Calculated properties

formula & space group & case & theory & result \\
\hline
alpha-Ga4GeO8 & C2/m & - & HSE06 hybrid DFT & calculated widest DOS gap near the Fermi level E$_F$ 4.250 eV; calculated energy gap between occupied and unoccupied states 4.250 eV \\
CsSnGaF$_6$ & P1 & neutral F interstitial ($\mathrm{F_{i}}$), 27-atom cell & r2SCAN meta-GGA & calculated widest DOS gap near the Fermi level E$_F$ 2.680 eV; calculated energy gap between occupied and unoccupied states 0.854 eV \\
anhydrite III (CaSO$_4$) & P6$_4$22 & - & B1WC & calculated widest DOS gap near the Fermi level E$_F$ 7.538 eV; calculated energy gap between occupied and unoccupied states 7.538 eV \\
CdZn$_2$S$_2$Te & P3m1 & neutral Zn vacancy ($\mathrm{V_{Zn}}$) (next to 3 S and 1 Te), 24-atom cell & HSE06 hybrid DFT & calculated widest DOS gap near the Fermi level E$_F$ 1.828 eV; calculated energy gap between occupied and unoccupied states 0.000 eV \\
Li$_2$HgSiSe$_4$ & I-42m & neutral Se vacancy ($\mathrm{V_{Se}}$), 32-atom cell & HSE06 hybrid DFT & calculated widest DOS gap near the Fermi level E$_F$ 1.786 eV; calculated energy gap between occupied and unoccupied states 1.786 eV \\
Mg$_4$STe$_3$ & Pmm2 & P dopant on a S site ($\mathrm{P_{S}}$), 1 in 4 & DFT-LDA & calculated widest DOS gap near the Fermi level E$_F$ 1.463 eV; calculated energy gap between occupied and unoccupied states 0.044 eV \\
Ca$_6$TiO$_8$ & Fm-3m & neutral interstitial Cu atom ($\mathrm{Cu_{i}}$), 30-atom cell & DFT (PBEsol) & calculated widest DOS gap near the Fermi level E$_F$ 1.290 eV; calculated energy gap between occupied and unoccupied states 0.000 eV \\
Si$_3$Ge$_2$Sn & Cm & - & MS-PBEl & calculated widest DOS gap near the Fermi level E$_F$ 0.218 eV; calculated energy gap between occupied and unoccupied states 0.218 eV \\
ScCu$_2$InO$_4$ & C2/m & Cd dopant on a Sc site ($\mathrm{Cd_{Sc}}$), 1 in 4 & HSE06 hybrid DFT & calculated widest DOS gap near the Fermi level E$_F$ 1.666 eV; calculated energy gap between occupied and unoccupied states 0.115 eV; net magnetic moment of the simulation cell (spin only) 1 μB; largest on-site spin moment 0.379 μB \\
GaAl$_6$P$_6$As & R3m & neutral Al vacancy ($\mathrm{V_{Al}}$) (site 3 of 6), 42-atom cell & HSE06 hybrid DFT & calculated widest DOS gap near the Fermi level E$_F$ 0.770 eV; calculated energy gap between occupied and unoccupied states 0.331 eV; net magnetic moment of the simulation cell (spin only) 3 μB; largest on-site spin moment 0.411 μB \\
LiCaGaN$_2$ & P2$_1$/c & Co dopant on a Li site ($\mathrm{Co_{Li}}$), 12.5% Co & HSE06 hybrid DFT & calculated widest DOS gap near the Fermi level E$_F$ 2.007 eV; calculated energy gap between occupied and unoccupied states 2.007 eV; net magnetic moment of the simulation cell (spin only) 2 μB; largest on-site spin moment 1.821 μB \\
In$_3$GaS$_4$ & Pm & Te dopant on a S site ($\mathrm{Te_{S}}$) (site 4 of 4), 1 in 16 & r²SCAN+D3(BJ) & calculated widest DOS gap near the Fermi level E$_F$ 2.053 eV; calculated energy gap between occupied and unoccupied states 2.053 eV \\
CoSnF$_6$ & R-3 & Mn dopant on a Co site ($\mathrm{Mn_{Co}}$), 1 in 4 & HSE06 hybrid DFT & calculated widest DOS gap near the Fermi level E$_F$ 3.844 eV; calculated energy gap between occupied and unoccupied states 3.844 eV; net magnetic moment of the simulation cell (spin only) 14 μB; largest on-site spin moment 4.651 μB \\
MgCd$_2$ZnO$_4$ & Cm & La dopant on a Mg site ($\mathrm{La_{Mg}}$) (site 1 of 2), 1 in 4 & HSE06 hybrid DFT & calculated widest DOS gap near the Fermi level E$_F$ 1.782 eV; calculated energy gap between occupied and unoccupied states 0.000 eV \\
Mg$_2$V$_2$O$_7$ & C2/m & - & HSE06 hybrid DFT & calculated widest DOS gap near the Fermi level E$_F$ 4.141 eV; calculated energy gap between occupied and unoccupied states 4.141 eV \\
elpasolite Cs$_2$NaLaCl$_6$ & - & Te dopant on a Cl site ($\mathrm{Te_{Cl}}$), 1 in 18 & r2SCAN meta-GGA & calculated widest DOS gap near the Fermi level E$_F$ 3.307 eV \\